With HSE06, we obtain for Mg₃Zn₂CdS₃Se₃ [Cm, #8] a mixing enthalpy with respect to Cm MgZnSSe and Cm MgCdSSe of 6.898 meV/atom.